First-principles data

[r2SCAN meta-GGA] Ag2SiSe3 (space group Cmc21, No. 36), (010)-oriented surface, film 10.8 angstroms in thickness: computed energy band gap = 1.44 eV
[HSE06 hybrid DFT] CoNi2Al2 (space group R-3m), (0001) surface, 9.7 Å film (remark: doubtful: it includes the strain energy of another functional's geometry): surface formation energy = 1.59 J/m²
[r2SCAN+SOC] CrPd4 (space group I4/m, No. 87) (remark: not the ground state): electronic DOS in a window of about ±0.2 eV centered on the Fermi energy = 1.185 states/eV per atom, largest single-site spin moment (m_max) = 3.507 μB, largest absolute orbital contribution to an atom's magnetic moment = 0.030 μB
[HSE06 hybrid DFT] SrSnO3 (space group Cmcm), (110) surface, 9.2 Å film: CBM depth below vacuum = 2.52 eV